DFT results

AuRhMg (space group Cmcm) was studied in r2SCAN, where its ΔE_f equals -0.3 eV per atom.

Pt2Mg3Si2 (space group Pbcm) was studied in r2SCAN, where its ΔE_f equals -0.7 eV per atom.

InPt6Ba2Ge (space group C2/m) was studied in r2SCAN, where its ΔE_f equals -0.7 eV per atom.

ordered Ba0.25Ca0.75Mg (space group P4/mmm) was studied in r2SCAN, where its ΔE_f equals -0.1 eV per atom.

Np2KRb2O7 (space group P-1) was studied in r2SCAN+U, where its ΔE_f equals -2.8 eV per atom.

TcNa2F7 (space group C2/c) was studied in r2SCAN, where its ΔE_f equals -2.6 eV per atom.

Rb2InHCl6 (space group Cm) was studied in r2SCAN+rVV10, where its ΔE_f equals -1.7 eV per atom.

In3PdY3Ge2 (space group P-62m) was studied in r2SCAN, where its ΔE_f equals -0.8 eV per atom.

Within r2SCAN+rVV10, BiBaTe2F (space group P4/nmm) is found to have a ΔE_f of -1.8 eV per atom.

Within r2SCAN, SnPtSr2O6 (space group P21/c) is found to have a ΔE_f of -2.1 eV per atom.

TiInTe2 (space group R3m) was studied in r2SCAN+rVV10, where its ΔE_f equals -0.6 eV per atom.

FrAsS3 (space group Immm) was studied in r2SCAN+rVV10, where its ΔE_f equals -0.6 eV per atom.